Calculated properties

Task: estimate the CAM-B3LYP result for CdZrF₆ [P-31c, No. 163].
Answer: calculated Eg^dir 11.36 eV